DFT results

At the DFT (r2SCAN) level, NiPd3Te (I4/mmm) shows a theoretical band gap of 0.00 eV.

According to DFT (r2SCAN), Hf2TiN4 (I-42d) has a total magnetic moment per atom of 0.00 μB/atom.

According to DFT (r2SCAN), K3(TeO3)I (P3) has a B_0 of 9 GPa.

According to r²SCAN+rVV10, Hf2Si3Bi2 (P-1) has an atomic volume of 21.9 A^3/atom.